With r2SCAN+rVV10, we obtain for a surface Si atom (bonded to Si and 4 Ti, and to Zr of the adsorbate; 0.3 Å below the adsorbate-free surface's top heavy atom) beside intact adsorbed Zr(NMe2)4 on clean C54-TiSi₂(001) (surface coverage 0.64 nm⁻²) (remark: the thin slab distorts; the surface is metastable, as it has a lower form; a bond of the surface opens) a Si-Si bond distance of 2.38 angstrom, a min. Si-Ti bond distance of 2.43 angstrom, a longest Si–Ti bond length of 2.69 angstrom and a distance from surface Si to the bonded Zr atom of the adsorbate of 2.69 angstrom.